First-principles data

Co3Fe2Ge (No. 164), -1% [0001] uniaxial strain by PBEsol → electronic DOS in a window of about ±0.2 eV centered on the Fermi energy 0.859 states/eV per atom, spin polarisation in the vicinity of the Fermi level -56.22 %, max. atomic spin moment m_s 2.763 μB, energy relative to the unstrained structure 1.178 meV atom⁻¹, σ (uniaxial, tension positive) -3.346 GPa
ScW5 (P2/m) by r2SCAN+SOC → V/N 16.4 Å3/atom
Ni4Pt4Fe (No. 139) by MACE-MPA-0 (machine-learned potential) → ΔE_f -0.14 eV/atom
Ag3Cu2 (C2/m) by vdW-DF-cx → electronic DOS in a window of about ±0.4 eV centered on the Fermi energy 0.271 states/eV per atom